1. Ti2Hf3Se8Te2 [Cm], freestanding sheet, 1L: r2SCAN (remark: doubtful: it includes the strain energy of another functional's geometry) formation energy per atom -1.31 eV atom⁻¹
2. Fe2SrNAs [Cmcm]: HSE06 (remark: doubtful: it includes the strain energy of another functional's geometry) formation energy per atom 0.17 eV atom⁻¹
3. Cd4Zn3S7 [Imm2]: HSE06 formation energy per atom -0.85 eV atom⁻¹
4. BiPt4Sb3Se4 [Cm]: r2SCAN formation energy per atom -0.44 eV atom⁻¹
5. MoPt2Cu [P4/mmm]: PBEsol formation energy per atom -0.30 eV atom⁻¹
6. AgPd4O8 [C2/m]: r2SCAN (remark: doubtful) formation energy per atom -0.39 eV atom⁻¹
7. BiNi4Zr3AsSb2 [I222]: SevenNet-0 (machine-learned potential) formation energy per atom -0.58 eV atom⁻¹
8. Cr3Ta4C7 [R3]: r2SCAN+rVV10 formation energy per atom -0.43 eV atom⁻¹
9. TiV3Mo4Pd4 [I4mm]: r2SCAN+SOC formation energy per atom -0.23 eV atom⁻¹
10. Al4Rh5Zr [P4/mmm]: LDA (remark: doubtful: it includes the strain energy of another functional's geometry) formation energy per atom -1.04 eV atom⁻¹
11. AlLa3MgS7 [P63]: HSE06 (remark: doubtful: it includes the strain energy of another functional's geometry) formation energy per atom -2.09 eV atom⁻¹
12. TiTaCo2 [P4/mmm]: PBEsol formation energy per atom -0.31 eV atom⁻¹
13. Ag2GeSSe2 [Cmc21]: HSE06 formation energy per atom -0.28 eV atom⁻¹
14. Rb4Zn2PbSn [Amm2]: LDA (remark: doubtful: it includes the strain energy of another functional's geometry) formation energy per atom -0.13 eV atom⁻¹
15. Na2KSb [Fm-3m]: MS0 formation energy per atom -0.47 eV atom⁻¹
16. ScSbSe2Te [Cm], freestanding sheet, 1L: r2SCAN+D3(BJ) formation energy per atom -0.93 eV atom⁻¹
17. YZnAsO [R-3m]: SOGGA (remark: doubtful: it includes the strain energy of another functional's geometry) formation energy per atom -1.81 eV atom⁻¹
18. Hf3Se4Te2 [C2/m], sheet, 1 layer: r2SCAN+D3(BJ) formation energy per atom -1.27 eV atom⁻¹
19. GaInBP3 [Cm]: r2SCAN+SOC (remark: doubtful: it includes the strain energy of another functional's geometry) formation energy per atom -0.27 eV atom⁻¹
20. Pt2WMoNbSi6 [Cm]: PBEsol formation energy per atom -0.39 eV atom⁻¹
21. GaInSSe [Cm]: rev-vdW-DF2 formation energy per atom -0.55 eV atom⁻¹
22. Au5Ag4Al [P4/mmm]: r2SCAN+rVV10 (remark: doubtful: it includes the strain energy of another functional's geometry) formation energy per atom -0.13 eV atom⁻¹
23. AlCu2Pt [F-43m]: r2SCAN+SOC (remark: doubtful: it includes the strain energy of another functional's geometry) formation energy per atom -0.47 eV atom⁻¹
24. Zn2Ag8Sc [C2/m]: r2SCAN+SOC (remark: doubtful: it includes the strain energy of another functional's geometry) formation energy per atom -0.08 eV atom⁻¹